Formula & Space group & System & Method & Remark & Surface energy per unit area [J/m2] \\
\hline
ordered Hg0.25Zn0.75S(11-20) surface & P3m1 & 9.6 Å thick film & r2SCAN+rVV10 & doubtful: it includes the strain energy of another functional's geometry & 0.50 \\
YZrPSe(11-20) surface & R3m & 5.7 Å thick film & PBEsol & - & 1.42 \\
Rb2PdSSe(100) surface & Cmc21 & 3.7 Å thick film & r2SCAN+D3(BJ)-ATM & - & 0.55 \\
Pb3S2Te(010) surface & C2/c & 19.5 Å thick film & LDA & doubtful: it includes the strain energy of another functional's geometry & 0.43 \\